DFT results

With r2SCAN, we obtain for Ga2(SeO3)3 (P63/m) (at 300 K) a lattice thermal conductivity along the a axis of 4.2 W/(m K), a lattice contribution to the b-axis thermal conductivity of 4.2 W/(m K) and a lattice thermal conductivity along the c axis of 7.5 W/(m K).

With r2SCAN, we obtain for wurtzite-derived Mg2PN3 (at 300 K) a κph of 28 W/(m K), an isotopically pure κph of 28 W/(m K), a lattice thermal conductivity including grain-boundary scattering (100 nm grains) of 14 W/(m K), a thermal diffusivity due to phonons of 11 mm²/s, a ρc_v of 2.43 MJ/(m³ K) and a heat-capacity-weighted mean anharmonic linewidth relative to frequency (%) of 0.91.

With r2SCAN+U, we obtain for Zn2CoTeO6 (C2/c) (at 300 K) a lattice thermal conductivity along the a axis of 8.3 W/(m K), a lattice contribution to the b-axis thermal conductivity of 12 W/(m K) and a lattice thermal conductivity along the c axis of 13 W/(m K).

Calculations on Gd2GeO5 (C2/c) (at 600 K) with r2SCAN yield a lattice thermal conductivity along the a axis of 1.6 W/(m K), a lattice contribution to the b-axis thermal conductivity of 1.5 W/(m K) and a lattice thermal conductivity along the c axis of 1.6 W/(m K).

With r2SCAN, we obtain for monazite-type LaAsO4 (at 300 K) a κph of 2.7 W/(m K), an isotopically pure κph of 2.7 W/(m K), a lattice thermal conductivity including grain-boundary scattering (100 nm grains) of 2.2 W/(m K), a thermal diffusivity due to phonons of 1.2 mm²/s, a ρc_v of 2.24 MJ/(m³ K) and a heat-capacity-weighted mean anharmonic linewidth relative to frequency (%) of 2.3.

Calculations on BaY2Te4 (Pnma) (at 300 K) with r2SCAN+rVV10 yield a lattice thermal conductivity along the a axis of 1.2 W/(m K), a lattice contribution to the b-axis thermal conductivity of 2.8 W/(m K) and a lattice thermal conductivity along the c axis of 1.4 W/(m K).

With r2SCAN+U, we obtain for CoSnO3 (R-3) (at 300 K) a lattice thermal conductivity along the a axis of 12 W/(m K), a lattice contribution to the b-axis thermal conductivity of 12 W/(m K) and a lattice thermal conductivity along the c axis of 10 W/(m K).

With r2SCAN+rVV10, we obtain for MgGa2S4 (R-3m) (at 300 K) a lattice thermal conductivity along the a axis of 23 W/(m K), a lattice contribution to the b-axis thermal conductivity of 23 W/(m K) and a lattice thermal conductivity along the c axis of 3.2 W/(m K).

With r2SCAN, we obtain for Gd3AlVS7 (P63) (at 300 K) a lattice thermal conductivity along the a axis of 1.5 W/(m K), a lattice contribution to the b-axis thermal conductivity of 1.5 W/(m K) and a lattice thermal conductivity along the c axis of 2.8 W/(m K).

Calculations on double perovskite Sr2ScTaO6 (P21/c) (at 300 K) with r2SCAN yield a κph of 3.4 W/(m K), an isotopically pure κph of 3.4 W/(m K), a lattice thermal conductivity including grain-boundary scattering (100 nm grains) of 2.7 W/(m K), a thermal diffusivity due to phonons of 1.3 mm²/s, a ρc_v of 2.55 MJ/(m³ K) and a heat-capacity-weighted mean anharmonic linewidth relative to frequency (%) of 2.9.

With r2SCAN, we obtain for YCrS3 (Pnma) (at 600 K) a κph of 1.5 W/(m K), an isotopically pure κph of 1.5 W/(m K), a lattice thermal conductivity including grain-boundary scattering (100 nm grains) of 1.4 W/(m K), a thermal diffusivity due to phonons of 0.72 mm²/s, a ρc_v of 2.12 MJ/(m³ K) and a heat-capacity-weighted mean anharmonic linewidth relative to frequency (%) of 3.8.

Calculations on MgPSeS2 (C2/m) (at 300 K) with r2SCAN+rVV10 yield a κph of 6.0 W/(m K), an isotopically pure κph of 6.1 W/(m K), a lattice thermal conductivity including grain-boundary scattering (100 nm grains) of 3.5 W/(m K), a thermal diffusivity due to phonons of 3.7 mm²/s, a ρc_v of 1.61 MJ/(m³ K) and a heat-capacity-weighted mean anharmonic linewidth relative to frequency (%) of 1.4.

With r2SCAN, we obtain for NbPd2 (Immm) (at 600 K) (remark: metallic, and in good metals electrons carry most of the heat; by r2SCAN, their part is 59 W/(m K) at 300 K; the lattice part leaves out scattering by electrons, so may be too high) a lattice thermal conductivity along the a axis of 6.9 W/(m K), a lattice contribution to the b-axis thermal conductivity of 5.9 W/(m K) and a lattice thermal conductivity along the c axis of 4.7 W/(m K).

With r2SCAN+U, we obtain for GdCrO3 (Pnma) (at 600 K) a κph of 4.5 W/(m K), an isotopically pure κph of 4.5 W/(m K), a lattice thermal conductivity including grain-boundary scattering (100 nm grains) of 3.2 W/(m K), a thermal diffusivity due to phonons of 1.3 mm²/s, a ρc_v of 3.44 MJ/(m³ K) and a heat-capacity-weighted mean anharmonic linewidth relative to frequency (%) of 3.2.

With r2SCAN+rVV10, we obtain for CdBe4Te5 (I-4m2) (at 600 K) a lattice thermal conductivity along the a axis of 6.1 W/(m K), a lattice contribution to the b-axis thermal conductivity of 6.1 W/(m K) and a lattice thermal conductivity along the c axis of 2.4 W/(m K).

Calculations on LiEuP4O12 (C2/c) (at 600 K) with r2SCAN yield a lattice thermal conductivity along the a axis of 1.7 W/(m K), a lattice contribution to the b-axis thermal conductivity of 1.6 W/(m K) and a lattice thermal conductivity along the c axis of 1.4 W/(m K).

With r2SCAN+rVV10, we obtain for CaSb4Te7 (P-3m1) (at 300 K) a lattice thermal conductivity along the a axis of 1.9 W/(m K), a lattice contribution to the b-axis thermal conductivity of 1.9 W/(m K) and a lattice thermal conductivity along the c axis of 0.49 W/(m K).

Calculations on Mn3TeO6 (R-3) (at 300 K) with r2SCAN+U yield a lattice thermal conductivity along the a axis of 3.8 W/(m K), a lattice contribution to the b-axis thermal conductivity of 3.8 W/(m K) and a lattice thermal conductivity along the c axis of 3.6 W/(m K).

Calculations on kesterite-type Cu2MgSnSe4 (at 300 K) with r2SCAN yield a lattice thermal conductivity along the a axis of 4.5 W/(m K), a lattice contribution to the b-axis thermal conductivity of 4.5 W/(m K) and a lattice thermal conductivity along the c axis of 4.7 W/(m K).

With r2SCAN, we obtain for RbY(SeO3)2 (Pnma) (at 300 K) a κph of 1.1 W/(m K), an isotopically pure κph of 1.2 W/(m K), a lattice thermal conductivity including grain-boundary scattering (100 nm grains) of 1.0 W/(m K), a thermal diffusivity due to phonons of 0.62 mm²/s, a ρc_v of 1.85 MJ/(m³ K) and a heat-capacity-weighted mean anharmonic linewidth relative to frequency (%) of 4.6.

Calculations on marcasite-type RuP2 (Pnnm) (at 600 K) with r2SCAN yield a κph of 19 W/(m K), an isotopically pure κph of 20 W/(m K), a lattice thermal conductivity including grain-boundary scattering (100 nm grains) of 13 W/(m K), a thermal diffusivity due to phonons of 7.1 mm²/s, a ρc_v of 2.70 MJ/(m³ K) and a heat-capacity-weighted mean anharmonic linewidth relative to frequency (%) of 0.84.

Calculations on Sr4Mn3O8Cl2 (I4/mmm) (at 300 K) with r2SCAN+U+rVV10 yield a lattice thermal conductivity along the a axis of 7.0 W/(m K), a lattice contribution to the b-axis thermal conductivity of 7.0 W/(m K) and a lattice thermal conductivity along the c axis of 1.6 W/(m K).

With r2SCAN+rVV10, we obtain for PbCl2-type BaBrCl (Pnma) (at 300 K) a κph of 0.73 W/(m K), an isotopically pure κph of 0.73 W/(m K), a lattice thermal conductivity including grain-boundary scattering (100 nm grains) of 0.65 W/(m K), a thermal diffusivity due to phonons of 0.58 mm²/s, a ρc_v of 1.25 MJ/(m³ K) and a heat-capacity-weighted mean anharmonic linewidth relative to frequency (%) of 6.4.

With r2SCAN, we obtain for double perovskite Ca2GaTaO6 (at 600 K) a lattice thermal conductivity along the a axis of 3.2 W/(m K), a lattice contribution to the b-axis thermal conductivity of 3.0 W/(m K) and a lattice thermal conductivity along the c axis of 3.2 W/(m K).